First-principles data

Compound  Space group  System  Theory  Remark  Result  observed
HfWO₅  #31  -1% axial strain in the [001] direction  r²SCAN  -  maximum first-shell bond length around tungsten 2.174 Å; mean transverse normal strain 0.319 %  -
OsSi  #221  -  optB88-vdW  without LO-TO splitting  highest Γ-point phonon frequency 232 cm^-1  -
Sn3SiO8  P2/m  -  r²SCAN  -  lattice parameter along the a axis 4.598 Å; b-axis length 3.093 Å; unit-cell edge length c 9.292 Å; mass density 6.438 g/cc; average distance from each atom to its closest neighbor 1.939 Å; lattice parameter β (conventional cell) 91.13 °  -
HgCd5Se5Te  Cm  -  PET-MAD-S 1.6 (machine-learned potential)  -  Hill shear modulus 14.43 GPa; polycrystalline Young's modulus (Hill) 39.12 GPa; Poisson's ratio νH in the Hill approximation 0.356; longitudinal wave velocity of the polycrystalline aggregate 3.298 km/s; speed of sound (shear waves, polycrystal) 1.561 km/s; Debye temperature ΘD from the average sound velocity 168.2 K  -
Zn5S4Se  R3m  +1% uniaxial strain along [0001]  PBEsol  -  mean transverse normal strain -0.247 %  -
Ag₂GeS₃  #9  -  SevenNet-0 (machine-learned potential)  -  bulk modulus B0 43 GPa  -
W₂SSe₂Te  #156  P3m1 atomic arrangement with 5% mixed pairs  r²SCAN  -  theoretical band gap 0.72 eV  -
Zn₃PbSSe₂Te  #6  -  PBE  -  theoretical band gap 1.20 eV  -
FePd3B2  Fmm2  on the lattice of FeNi3B2  LDA  -  net magnetization 0.19 μB/atom  -
Pb₂CGe  #186  -  SCAN  -  electronic density of states near the Fermi level (within about 0.2 eV) 0.378 states/eV per atom  -
Zr₃Nb₂C₅  #139  -  WC  -  theoretical band gap 0.00 eV  -
hcp Co  P63/mmc  +3.6% biaxial strain in the (0001) plane  PBEsol  -  lattice strain Δd/d0 of the (0001) planes -1.975 %  -
MgZnSbI  P3m1  -  PBEsol  doubtful: the cell is unstable against strain in DFT  elastic stiffness constant C11 32.53 GPa; elastic stiffness constant C12 40.08 GPa; elastic stiffness constant C13 13.29 GPa; elastic stiffness constant C33 35.75 GPa; elastic stiffness constant C44 5.84 GPa  -
RbKSn2O3  R-3m  -0.5% biaxial strain in the (0001) plane  PBEsol  -  E(ε) − E(0) 0.500 meV atom⁻¹; average in-plane normal stress (+ tensile, − compressive) -0.548 GPa  -
TiTaS₄  #65  -  MACE-MPA-0 (machine-learned potential)  -  lowest optical phonon frequency at Γ (imaginary shown as negative) 61.42 cm^-1  -
FeCoPt  #12  biaxially strained by +1% in the (100) plane  PBEsol  -  electronic density of states near the Fermi level (within about 0.2 eV) 0.942 states/eV per atom; DOS spin polarization near EF -62.94 %; largest local magnetic moment (spin contribution) 2.753 Bohr magnetons; E(ε) − E(0) 2.871 meV atom⁻¹; average in-plane normal stress (+ tensile, − compressive) 3.880 GPa  -
Y₂Al₅GaN₈  #123  -  PBE  doubtful: it includes the strain energy of another functional's geometry  heat of formation -0.90 eV/atom  -
SiO2  I41/amd  +1.5% biaxial strain in the (100) plane  PBEsol  -  low-frequency dielectric constant 9.4  unstrained SiO2 (phase not stated): static permittivity 4 (298 K)
LaNiZn₂  #65  +3.6% axial strain in the [010] direction  PBEsol  doubtful  E(ε) − E(0) 5.252 meV atom⁻¹  -
AlB2P2As  I-4m2  -  PBEsol  -  V/N 15.0 Å3/atom  -
Ti₂SiGeO₈  #71  biaxially strained by +0.5% in the (001) plane  PET-MAD-S 1.6 (machine-learned potential)  -  E(ε) − E(0) 1.081 meV atom⁻¹; average in-plane normal stress (+ tensile, − compressive) 3.576 GPa  -
Ba₂ZrTiO₆  #123  8 GPa  PBE  -  (V − V0)/V0 -4.529 %  -
Na2SiO3  Cmc21  -1% biaxial strain in the (010) plane  WC  -  E(ε) − E(0) 0.902 meV atom⁻¹; average in-plane normal stress (+ tensile, − compressive) -1.136 GPa  -
rocksalt ZrN  -  biaxially strained by +2.4% in the (001) plane  AM05  without LO-TO splitting  highest Γ-point phonon frequency 515 cm^-1  -
Mg₂Zn₅S₆Se  #160  -  LDA  -  V/N 20.1 Å3/atom  -
TaCo4Al  P-3m1  spins alternating (11-20) planes  PBEsol  doubtful: the cell isn't fully relaxed  net magnetization 0.29 μB/atom  -
Y₂O₂Se  #164  +1% axial strain in the [0001] direction  PBE  -  average electron effective mass 0.64 m_e  -
MoSeTe  #187  -  rev-vdW-DF2  without LO-TO splitting  highest Γ-point phonon frequency 330 cm^-1  -
Cs₂Cd₂Br₃F₃  #166  -  PBEsol  -  heat of formation -1.82 eV/atom  -
ScInN₂  #166  +1.2% axial strain in the [1-100] direction  PBE  -  E(ε) − E(0) 1.515 meV atom⁻¹; uniaxial stress σ (positive in tension) 3.417 GPa  -
MgCdSe₂  #160  -  r²SCAN  doubtful: it includes the strain energy of another functional's geometry  heat of formation -1.11 eV/atom  -
In₂AlAsSb₂  #22  biaxially strained by -3% in the (001) plane  PBEsol  -  V/N 23.1 Å3/atom  -